Calculated properties

| Compound | Symmetry | System | Theory | Remark | Result |
|---|---|---|---|---|---|
| Hf2VY | #25 | - | optB88-vdW | doubtful: it includes the strain energy of another functional's geometry | formation energy 0.30 eV/atom |
| Ca3HfO9Ti2 | #164 | cell parameters taken from Sr3HfTi2O9 | DFT-r2SCAN | - | mean nearest-neighbor separation 2.083 Å; mean distance between the calcium site and the 12 closest atoms 2.819 Å |